Computed values

CuAl2-type NiTa2, at 300 K by r2SCAN (remark: metallic, and in good metals electrons carry most of the heat; the lattice part leaves out scattering by electrons, so may be too high) → carrier thermal conductivity at room temperature according to the Wiedemann–Franz law 18 W m-1 K-1, κ_ph 19 W m-1 K-1, k_L (no isotope scattering) 20 W m-1 K-1, lattice contribution to the thermal conductivity with 100 nm grains 11 W m-1 K-1, lattice thermal diffusivity α_L 7.6 mm²/s, heat capacity at constant volume (C_v) 2.53 MJ/(m³ K), heat-capacity-weighted mean anharmonic linewidth relative to frequency (%) 0.41
dihafnium sulfide in P6_3/mmc, #194, at 300 K by r2SCAN (remark: metallic, and in good metals electrons carry most of the heat; the lattice part leaves out scattering by electrons, so may be too high) → carrier thermal conductivity at room temperature according to the Wiedemann–Franz law 17 W m-1 K-1, κ_L along a 45 W m-1 K-1, LTC along the b-axis 45 W m-1 K-1, lattice thermal conductivity along the c axis 31 W m-1 K-1
Zr3Zn3N in Fd-3m, at 300 K by r2SCAN (remark: metallic, and in good metals electrons carry most of the heat; the lattice part leaves out scattering by electrons, so may be too high) → carrier thermal conductivity at room temperature according to the Wiedemann–Franz law 5.9 W m-1 K-1, κ_ph 6.0 W m-1 K-1, k_L (no isotope scattering) 6.5 W m-1 K-1, lattice contribution to the thermal conductivity with 100 nm grains 4.1 W m-1 K-1, lattice thermal diffusivity α_L 2.5 mm²/s, heat capacity at constant volume (C_v) 2.39 MJ/(m³ K), heat-capacity-weighted mean anharmonic linewidth relative to frequency (%) 0.47
D011 nickel trialuminide, at 300 K by r2SCAN (remark: metallic, and in good metals electrons carry most of the heat; the lattice part leaves out scattering by electrons, so may be too high) → carrier thermal conductivity at room temperature according to the Wiedemann–Franz law 53 W m-1 K-1, κ_ph 5.8 W m-1 K-1, k_L (no isotope scattering) 5.8 W m-1 K-1, lattice contribution to the thermal conductivity with 100 nm grains 4.1 W m-1 K-1, lattice thermal diffusivity α_L 2.3 mm²/s, heat capacity at constant volume (C_v) 2.55 MJ/(m³ K), heat-capacity-weighted mean anharmonic linewidth relative to frequency (%) 1.5
B2 RuAl in Pm-3m, at 300 K by r2SCAN (remark: metallic, and in good metals electrons carry most of the heat; the lattice part leaves out scattering by electrons, so may be too high) → carrier thermal conductivity at room temperature according to the Wiedemann–Franz law 110 W m-1 K-1, κ_ph 44 W m-1 K-1, k_L (no isotope scattering) 48 W m-1 K-1, lattice contribution to the thermal conductivity with 100 nm grains 18 W m-1 K-1, lattice thermal diffusivity α_L 16 mm²/s, heat capacity at constant volume (C_v) 2.77 MJ/(m³ K), heat-capacity-weighted mean anharmonic linewidth relative to frequency (%) 1.1 [experiment: thermal conductivity 89 W/(m K) (B2, 298 K, static method in vacuum)]
TaSn2 in Fddd, at 300 K by r2SCAN (remark: metallic, and in good metals electrons carry most of the heat; the lattice part leaves out scattering by electrons, so may be too high) → κ_e at room temperature (Wiedemann–Franz, PBEsol) 14 W m-1 K-1, κ_L along a 2.7 W m-1 K-1, LTC along the b-axis 2.8 W m-1 K-1, lattice thermal conductivity along the c axis 2.2 W m-1 K-1
Zr3O in R32, #155, at 300 K by r2SCAN (remark: metallic, and in good metals electrons carry most of the heat; the lattice part leaves out scattering by electrons, so may be too high) → carrier thermal conductivity at room temperature according to the Wiedemann–Franz law 7.2 W m-1 K-1, κ_ph 11 W m-1 K-1, k_L (no isotope scattering) 12 W m-1 K-1, lattice contribution to the thermal conductivity with 100 nm grains 6.9 W m-1 K-1, lattice thermal diffusivity α_L 5.4 mm²/s, heat capacity at constant volume (C_v) 2.05 MJ/(m³ K), heat-capacity-weighted mean anharmonic linewidth relative to frequency (%) 0.48
rhombohedral nickel carbide, at 300 K by r2SCAN (remark: metallic, and in good metals electrons carry most of the heat; the lattice part leaves out scattering by electrons, so may be too high) → carrier thermal conductivity at room temperature according to the Wiedemann–Franz law 26 W m-1 K-1, κ_L along a 6.1 W m-1 K-1, LTC along the b-axis 6.1 W m-1 K-1, lattice thermal conductivity along the c axis 7.5 W m-1 K-1
CaF2-type platinum dialuminide, at 300 K by r2SCAN (remark: metallic, and in good metals electrons carry most of the heat; the lattice part leaves out scattering by electrons, so may be too high) → carrier thermal conductivity at room temperature according to the Wiedemann–Franz law 110 W m-1 K-1, κ_ph 23 W m-1 K-1, k_L (no isotope scattering) 23 W m-1 K-1, lattice contribution to the thermal conductivity with 100 nm grains 13 W m-1 K-1, lattice thermal diffusivity α_L 10 mm²/s, heat capacity at constant volume (C_v) 2.19 MJ/(m³ K), heat-capacity-weighted mean anharmonic linewidth relative to frequency (%) 0.65
Mn3B4 in Immm, #71, at 300 K by r2SCAN (remark: metallic, and in good metals electrons carry most of the heat; the lattice part leaves out scattering by electrons, so may be too high) → κ_e at room temperature (Wiedemann–Franz, PBEsol) 22 W m-1 K-1, κ_L along a 72 W m-1 K-1, LTC along the b-axis 57 W m-1 K-1, lattice thermal conductivity along the c axis 51 W m-1 K-1 [experiment: thermal conductivity 8.6 W/(m K)]
1T-SiTe2 in P-3m1, at 300 K by r2SCAN+rVV10 (remark: metallic, and in good metals electrons carry most of the heat; the lattice part leaves out scattering by electrons, so may be too high) → electronic contribution to the thermal conductivity (WF law, PBEsol with SOC, 300 K) 11 W m-1 K-1, κ_ph 6.3 W m-1 K-1, k_L (no isotope scattering) 6.5 W m-1 K-1, lattice contribution to the thermal conductivity with 100 nm grains 4.3 W m-1 K-1, lattice thermal diffusivity α_L 4.5 mm²/s, heat capacity at constant volume (C_v) 1.41 MJ/(m³ K), heat-capacity-weighted mean anharmonic linewidth relative to frequency (%) 4.1
Ti2Pd3 in Cmcm, at 300 K by r2SCAN (remark: metallic, and in good metals electrons carry most of the heat; the lattice part leaves out scattering by electrons, so may be too high) → carrier thermal conductivity at room temperature according to the Wiedemann–Franz law 15 W m-1 K-1, κ_ph 2.5 W m-1 K-1, k_L (no isotope scattering) 2.6 W m-1 K-1, lattice contribution to the thermal conductivity with 100 nm grains 2.2 W m-1 K-1, lattice thermal diffusivity α_L 0.99 mm²/s, heat capacity at constant volume (C_v) 2.55 MJ/(m³ K), heat-capacity-weighted mean anharmonic linewidth relative to frequency (%) 2.2
Pd3NiSi4 in P2_1/m, #11, at 300 K by r2SCAN (remark: metallic, and in good metals electrons carry most of the heat; the lattice part leaves out scattering by electrons, so may be too high) → carrier thermal conductivity at room temperature according to the Wiedemann–Franz law 44 W m-1 K-1, κ_ph 4.8 W m-1 K-1, k_L (no isotope scattering) 4.9 W m-1 K-1, lattice contribution to the thermal conductivity with 100 nm grains 3.2 W m-1 K-1, lattice thermal diffusivity α_L 1.8 mm²/s, heat capacity at constant volume (C_v) 2.65 MJ/(m³ K), heat-capacity-weighted mean anharmonic linewidth relative to frequency (%) 1.7
vanadium aluminum carbide MAX phase, at 300 K by r2SCAN (remark: metallic, and in good metals electrons carry most of the heat; the lattice part leaves out scattering by electrons, so may be too high) → carrier thermal conductivity at room temperature according to the Wiedemann–Franz law 40 W m-1 K-1, κ_L along a 110 W m-1 K-1, LTC along the b-axis 110 W m-1 K-1, lattice thermal conductivity along the c axis 38 W m-1 K-1 [experiment: thermal conductivity 19 W/(m K) (298 K, lattice part), thermal conductivity 19 W/(m K) (298 K, lattice part, Wiedemann-Franz electronic part subtracted)]
Ru7W in P-6m2, #187, at 300 K by r2SCAN (remark: metallic, and in good metals electrons carry most of the heat; the lattice part leaves out scattering by electrons, so may be too high) → carrier thermal conductivity at room temperature according to the Wiedemann–Franz law 51 W m-1 K-1, κ_ph 19 W m-1 K-1, k_L (no isotope scattering) 25 W m-1 K-1, lattice contribution to the thermal conductivity with 100 nm grains 13 W m-1 K-1, lattice thermal diffusivity α_L 6.7 mm²/s, heat capacity at constant volume (C_v) 2.80 MJ/(m³ K), heat-capacity-weighted mean anharmonic linewidth relative to frequency (%) 0.23
Pt8Ti in I4/mmm, #139, at 300 K by r2SCAN (remark: metallic, and in good metals electrons carry most of the heat; the lattice part leaves out scattering by electrons, so may be too high) → carrier thermal conductivity at room temperature according to the Wiedemann–Franz law 60 W m-1 K-1, κ_ph 5.2 W m-1 K-1, k_L (no isotope scattering) 5.3 W m-1 K-1, lattice contribution to the thermal conductivity with 100 nm grains 4.1 W m-1 K-1, lattice thermal diffusivity α_L 2.0 mm²/s, heat capacity at constant volume (C_v) 2.63 MJ/(m³ K), heat-capacity-weighted mean anharmonic linewidth relative to frequency (%) 1.2
MnP-type palladium monogermanide in Pnma, #62, at 300 K by r2SCAN (remark: metallic, and in good metals electrons carry most of the heat; the lattice part leaves out scattering by electrons, so may be too high) → carrier thermal conductivity at room temperature according to the Wiedemann–Franz law 48 W m-1 K-1, κ_L along a 3.9 W m-1 K-1, LTC along the b-axis 3.7 W m-1 K-1, lattice thermal conductivity along the c axis 3.9 W m-1 K-1
C49-titanium disilicide, at 300 K by r2SCAN (remark: metallic, and in good metals electrons carry most of the heat; the lattice part leaves out scattering by electrons, so may be too high) → carrier thermal conductivity at room temperature according to the Wiedemann–Franz law 43 W m-1 K-1, κ_ph 38 W m-1 K-1, k_L (no isotope scattering) 43 W m-1 K-1, lattice contribution to the thermal conductivity with 100 nm grains 25 W m-1 K-1, lattice thermal diffusivity α_L 15 mm²/s, heat capacity at constant volume (C_v) 2.47 MJ/(m³ K), heat-capacity-weighted mean anharmonic linewidth relative to frequency (%) 0.35 [experiment: TiSi2 (Fddd): thermal conductivity 46 W/(m K) (298 K)]
delta′-dititanium nitride in I4_1/amd, #141, at 300 K by r2SCAN (remark: metallic, and in good metals electrons carry most of the heat; the lattice part leaves out scattering by electrons, so may be too high) → carrier thermal conductivity at room temperature according to the Wiedemann–Franz law 19 W m-1 K-1, κ_L along a 48 W m-1 K-1, LTC along the b-axis 48 W m-1 K-1, lattice thermal conductivity along the c axis 45 W m-1 K-1
super-Cmcm indium(III) antimonide, at 300 K by r2SCAN+rVV10 (remark: metallic, and in good metals electrons carry most of the heat; the lattice part leaves out scattering by electrons, so may be too high) → r²SCAN Wiedemann-Franz electronic thermal conductivity κ_el at room temperature 26 W m-1 K-1, κ_L along a in a single 100 nm grain 2.7 W m-1 K-1, grain-interior phonon thermal conductivity parallel to b at 100 nm grain size 1.4 W m-1 K-1, lattice thermal conductivity along the c axis within a single 100 nm grain 0.34 W m-1 K-1
Sc5Ge3 in P6_3/mcm, #193, at 300 K by r2SCAN (remark: metallic, and in good metals electrons carry most of the heat; the lattice part leaves out scattering by electrons, so may be too high) → carrier thermal conductivity at room temperature according to the Wiedemann–Franz law 8.5 W m-1 K-1, κ_ph 7.0 W m-1 K-1, k_L (no isotope scattering) 7.4 W m-1 K-1, lattice contribution to the thermal conductivity with 100 nm grains 4.8 W m-1 K-1, lattice thermal diffusivity α_L 3.7 mm²/s, heat capacity at constant volume (C_v) 1.92 MJ/(m³ K), heat-capacity-weighted mean anharmonic linewidth relative to frequency (%) 0.66
pentaniobium trisilicide in I4/mcm, #140, at 300 K by r2SCAN (remark: metallic, and in good metals electrons carry most of the heat; the lattice part leaves out scattering by electrons, so may be too high) → carrier thermal conductivity at room temperature according to the Wiedemann–Franz law 29 W m-1 K-1, κ_L along a 29 W m-1 K-1, LTC along the b-axis 29 W m-1 K-1, lattice thermal conductivity along the c axis 27 W m-1 K-1
dizirconium silicide in I4/mcm, #140, at 300 K by r2SCAN (remark: metallic, and in good metals electrons carry most of the heat; the lattice part leaves out scattering by electrons, so may be too high) → carrier thermal conductivity at room temperature according to the Wiedemann–Franz law 36 W m-1 K-1, κ_ph 33 W m-1 K-1, k_L (no isotope scattering) 37 W m-1 K-1, lattice contribution to the thermal conductivity with 100 nm grains 13 W m-1 K-1, lattice thermal diffusivity α_L 17 mm²/s, heat capacity at constant volume (C_v) 1.95 MJ/(m³ K), heat-capacity-weighted mean anharmonic linewidth relative to frequency (%) 0.42
Sn7Ir5 in I4mm, #107, at 300 K by r2SCAN (remark: metallic, and in good metals electrons carry most of the heat; the lattice part leaves out scattering by electrons, so may be too high) → carrier thermal conductivity at room temperature according to the Wiedemann–Franz law 12 W m-1 K-1, κ_L along a 2.5 W m-1 K-1, LTC along the b-axis 2.5 W m-1 K-1, lattice thermal conductivity along the c axis 2.5 W m-1 K-1